First-principles data

Compound & System & Functional & Remark & Result \\
\hline
non-crystalline In-Ga oxide of metal composition In:Ga = 1:1 & Ga atom (bonded to 4 O; 3.60 Å from the defect) at an O vacancy holding one H (charge -1; as H on metal; the missing O was bonded to 3 In and 1 Ga; nearest metals In at 2.0 Å, Ga at 2.1 Å, In at 2.2 Å, In at 2.4 Å and Ga at 3.2 Å) & HSE06 on r2SCAN geometries & such values missed their lab check; a learned potential made the glass; it may ionize in a larger cell; metals trap two of the electrons, and in HSE06 such forms are almost never as stable as charge +1 & NQCC C_Q for Ga-71 19.0 MHz \\
Ga$_2$O$_3$ in the amorphous phase & Ga atom (bonded to 4 O at 1.82 to 1.88 Å) (the 3rd highest in coupling of 3 such), defect-free, quenched sample 4 & HSE06 on r2SCAN geometries & such values missed their lab check; a learned potential made the glass & NQCC C_Q for Ga-71 -15.2 MHz \\
InGaZnO$_4$ in the amorphous phase & Ga atom (bonded to 4 O; 2.69 Å from the defect) at interstitial H (charge -1; as a hydroxyl; nearest metals Zn at 2.6 Å, Ga at 2.7 Å, In at 2.7 Å, Zn at 2.8 Å and Ga at 2.8 Å) & HSE06 on r2SCAN geometries & such values missed their lab check; a learned potential made the glass; metals trap two of the electrons, and in HSE06 such forms are almost never as stable as charge +1 & NQCC C_Q for Ga-71 -17.1 MHz \\
amorphous In-Ga-Zn-O (In:Ga:Zn = 2:2:1) & Ga atom (bonded to 4 O at 1.82 to 1.93 Å), defect-free, quenched sample 2 & r2SCAN with semicore states & such values missed their lab check; a learned potential made the glass & NQCC C_Q for Ga-71 -19.1 MHz \\
amorphous In-Ga-Zn-O (In:Ga:Zn = 1:2:1) & Ga atom (bonded to 4 O; to 5 O without the defect; 3.61 Å from the defect) at interstitial H (charge -1; as H on metal; nearest metals Ga at 1.7 Å, Zn at 1.7 Å, Ga at 2.5 Å, Zn at 2.7 Å and Ga at 3.0 Å) & HSE06 on r2SCAN geometries & such values missed their lab check; a learned potential made the glass; usually not the lowest form at this charge; includes a lasting rearrangement of the glass & NQCC C_Q for Ga-71 -15.9 MHz \\
amorphous Ga-Zn oxide (Ga:Zn = 5:1) & Ga atom (bonded to 5 O at 1.88 to 1.97 Å), defect-free, quenched sample 1 & LAK on r2SCAN geometries & such values missed their lab check; a learned potential made the glass & NQCC C_Q for Ga-71 11.3 MHz \\
amorphous In-Ga-Zn-O (In:Ga:Zn = 1:3:2) & Ga atom (bonded to 4 O; 2.45 Å from the defect) at interstitial H (charge -1; as H on metal; nearest metals Ga at 1.6 Å, Ga at 2.5 Å, Zn at 2.8 Å, Zn at 2.9 Å and Zn at 3.4 Å) & LAK on r2SCAN geometries & such values missed their lab check; a learned potential made the glass; usually not the lowest form at this charge; includes a lasting rearrangement of the glass & NQCC C_Q for Ga-71 13.7 MHz \\
amorphous In-Ga-Zn-O (In:Ga:Zn = 3:1:1) & Ga atom (bonded to 4 O; 3.80 Å from the defect) at interstitial H (charge +1; as a hydroxyl; nearest metals In at 2.6 Å, In at 2.6 Å, In at 2.8 Å, In at 2.9 Å and In at 3.1 Å) & LAK on r2SCAN geometries & such values missed their lab check; a learned potential made the glass; the sign means little, as η is near 1 & NQCC C_Q for Ga-71 -13.1 MHz \\
amorphous In-Ga oxide (In:Ga = 1:2) & Ga atom (bonded to 5 O; 3.66 Å from the defect) at an O vacancy (charge +2; the missing O was bonded to 2 In and 2 Ga; nearest metals In at 2.1 Å, Ga at 2.4 Å, Ga at 2.5 Å, In at 2.5 Å and Ga at 3.6 Å) & r²SCAN & such values missed their lab check; a learned potential made the glass & NQCC C_Q for Ga-71 13.0 MHz; EFG asymmetry parameter η 0.55 \\
amorphous In-Ga-Zn-O (In:Ga:Zn = 1:3:6) & Ga atom (bonded to 4 O; 2.26 Å from the defect) at an O vacancy (charge +2; the missing O was bonded to 1 In, 1 Ga and 1 Zn; nearest metals Ga at 2.3 Å, Zn at 2.4 Å, In at 2.5 Å, Ga at 2.7 Å and Zn at 3.2 Å) & LAK on r2SCAN geometries & such values missed their lab check; a learned potential made the glass & NQCC C_Q for Ga-71 14.6 MHz \\
amorphous In-Ga oxide (In:Ga = 3:1) & Ga atom (bonded to 5 O; 3.83 Å from the defect) at interstitial H (charge -1; as a hydroxyl; nearest metals In at 2.6 Å, Ga at 2.6 Å, In at 2.8 Å, In at 2.8 Å and In at 3.1 Å) & r²SCAN & such values missed their lab check; a learned potential made the glass; it may ionize in a larger cell; metals trap two of the electrons, and in HSE06 such forms are almost never as stable as charge +1; includes a lasting rearrangement of the glass & NQCC C_Q for Ga-71 -13.6 MHz; EFG asymmetry parameter η 0.11 \\
amorphous In-Ga-Zn-O (In:Ga:Zn = 3:1:2) & Ga atom (bonded to 5 O at 1.83 to 2.17 Å), defect-free, quenched sample 4 & r²SCAN & such values missed their lab check; a learned potential made the glass & NQCC C_Q for Ga-71 -21.2 MHz; EFG asymmetry parameter η 0.89 \\
amorphous In-Ga-Zn-O (In:Ga:Zn = 2:1:1) & Ga atom (bonded to 4 O; 2.82 Å from the defect) at interstitial H (charge +1; as a hydroxyl; nearest metals Zn at 2.3 Å, Zn at 2.3 Å, In at 2.6 Å, Ga at 2.8 Å and In at 3.0 Å) & HSE06 on r2SCAN geometries & such values missed their lab check; a learned potential made the glass & NQCC C_Q for Ga-71 -7.4 MHz \\
amorphous In-Ga-Zn-O (In:Ga:Zn = 1:1:4) & Ga atom (bonded to 4 O at 1.82 to 1.87 Å) (the 2nd highest in coupling of 3 such), defect-free, quenched sample 2 & HSE06 on r2SCAN geometries & such values missed their lab check; a learned potential made the glass & NQCC C_Q for Ga-71 16.8 MHz \\
amorphous In-Ga-Zn oxide (In:Ga:Zn = 1:4:1) & Ga atom (bonded to 4 O; 3.54 Å from the defect) at an O vacancy holding one H (charge -1; as H on metal; the missing O was bonded to 3 Ga; nearest metals Ga at 1.5 Å, Ga at 1.6 Å, Ga at 2.1 Å, Ga at 2.7 Å and Ga at 3.4 Å) & HSE06 on r2SCAN geometries & such values missed their lab check; a learned potential made the glass; metals trap two of the electrons, and in HSE06 such forms are almost never as stable as charge +1 & NQCC C_Q for Ga-71 17.6 MHz \\
amorphous In-Ga-Zn-O (In:Ga:Zn = 2:1:2) & Ga atom (bonded to 5 O; 3.50 Å from the defect) at interstitial H (charge -1; as H on metal; nearest metals Zn at 1.8 Å, In at 1.8 Å, Zn at 3.0 Å, Ga at 3.0 Å and In at 3.0 Å) & HSE06 on r2SCAN geometries & such values missed their lab check; a learned potential made the glass; usually not the lowest form at this charge; includes a lasting rearrangement of the glass & NQCC C_Q for Ga-71 11.0 MHz \\
amorphous In-Ga oxide (In:Ga = 1:5) & Ga atom (bonded to 5 O; 3.72 Å from the defect) at interstitial H (charge -1; as a hydroxyl; nearest metals Ga at 2.4 Å, Ga at 2.7 Å, In at 2.7 Å, Ga at 2.9 Å and Ga at 3.6 Å) & r²SCAN & such values missed their lab check; a learned potential made the glass; metals trap two of the electrons, and in HSE06 such forms are almost never as stable as charge +1; includes a lasting rearrangement of the glass & NQCC C_Q for Ga-71 20.5 MHz; EFG asymmetry parameter η 0.71 \\